According to DFT-r2SCAN, Sc3RuSi3 (C2/m, no. 12) has an unscreened free-carrier plasma energy ħω_p of 2.40 eV, a smallest principal value of unscreened ħω_p of 2.20 eV, a first (lowest) plasmon energy of 17.09 eV, an α_s (opaque sample) of 50 %, a daylight transmittance of a 10 nm film of 29 % and an energy width ΔE of the hyperbolic window of 0.00 eV.
At the DFT-r2SCAN level, Zn7Al6 (R-3m, no. 166) shows an unscreened free-carrier plasma energy ħω_p of 8.48 eV, a smallest principal value of unscreened ħω_p of 8.42 eV, a first (lowest) plasmon energy of 14.12 eV, a plasmonic FOM (−Re ε/Im ε) at 633 nm of 2.5, an α_s (opaque sample) of 10 % and a daylight transmittance of a 10 nm film of 9 %.